| Compound | System | Theory | Remark | Energy of the 5th of 5 peaks in the oxygen K-edge X-ray absorption spectrum [eV] |
|---|---|---|---|---|
| melt-quenched amorphous InGaZnO$_4$ (quench rate 3 K/ps) | O atom (neighbours In at 2.03 Å (which has 5 O), In at 2.13 Å (5 O), In at 2.20 Å (6 O); 2.76 Å from the defect) at an O vacancy (charge +2; the missing O was bonded to 1 In and 1 Ga; nearest metals In at 2.3 Å, Zn at 2.9 Å, Ga at 3.1 Å, In at 3.2 Å and In at 3.3 Å), spectral broadening 1 eV, measured ZnO peak used as the energy calibration standard | r²SCAN with a full core hole | such values missed their lab check; a learned potential made the glass; includes a lasting rearrangement of the glass | 545.8 |